Calculated properties

Task: estimate the r²SCAN result for an O monovacancy close to the am-Al2O3/beta-Ga2O3(-201) heterointerface (6.0 Å into the β-Ga2O3 from interface 2, at a site bonded to 4 Ga) (remark: one site in one model; one charge is only metastable; the same calculation in HSE06 missed its lab check).
Answer: (+2/+1) defect level above EV of β-Ga2O3 3.10 eV